First-principles data

crystal, space group, method, result
Sr₂SnTiO₆, "P4mm, no. 99", PBE, calculated density 5.505 g cm⁻³; mean NN distance 2.107 Å; cell length a 5.672 Å; c lattice constant 4.105 Å; average distance from Sr to its 12 nearest neighbors 2.862 Å
In2GaAlSb3As, Cm, PBEsol, calculated density 5.311 g cm⁻³; mean NN distance 2.604 Å; cell length a 14.55 Å; lattice parameter b 4.398 Å; c lattice constant 7.611 Å; interaxial angle β in the conventional cell 100.1 degrees
D03 Fe₃Co, "Fm3̄m, no. 225", PBE, calculated density 8.165 g cm⁻³; mean NN distance 2.464 Å; cell length a 5.690 Å; average distance from Fe to its 8 nearest neighbors 2.464 Å; average distance from Co to its 8 nearest neighbors 2.464 Å
Mg₂Cd₂CaZnO₆, "Cm, no. 8", r2SCAN, calculated density 4.669 g cm⁻³; mean NN distance 2.023 Å; cell length a 12.59 Å; lattice parameter b 3.426 Å; c lattice constant 8.064 Å; interaxial angle β in the conventional cell 103.8 degrees
BeCdHg₂Zn₄Se₄Te₄, "Fmm2, no. 42", PBEsol, calculated density 6.319 g cm⁻³; mean NN distance 2.480 Å; cell length a 8.443 Å; lattice parameter b 16.95 Å; c lattice constant 11.83 Å; average distance from Cd to its 4 nearest neighbors 2.696 Å
Ta4Cr3WN8, P-6m2, PBEsol, calculated density 12.57 g cm⁻³; mean NN distance 2.119 Å; cell length a 5.709 Å; c lattice constant 5.503 Å; average distance from W to its 6 nearest neighbors 2.113 Å; average distance from Cr to its 6 nearest neighbors 2.108 Å
NbV₅Ga₂, "P4̄m2, no. 115", PBE, calculated density 7.002 g cm⁻³; mean NN distance 2.438 Å; cell length a 4.909 Å; c lattice constant 4.793 Å; average distance from V to its 14 nearest neighbors 2.826 Å; average distance from Nb to its 14 nearest neighbors 2.853 Å
Hf₄AlNbC₆, "C2, no. 5", PBE, calculated density 10.48 g cm⁻³; mean NN distance 2.265 Å; cell length a 5.590 Å; lattice parameter b 9.711 Å; c lattice constant 5.603 Å; interaxial angle β in the conventional cell 109.3 degrees